Calculations on Bi on the Te site in Ga2Se2Te (I4_1md) (1 in 6) with PET-OMat-S (machine-learned potential) yield a ΔE_sub of 1.22 eV.
Calculations on SrMg2InSn (I4mm) with r²SCAN yield an E_f of -0.48 eV atom⁻¹.